[r²SCAN+D3(BJ)] AgSCO3F3 (R-3), sheet, 2 layers: VBM depth below vacuum = 7.04 eV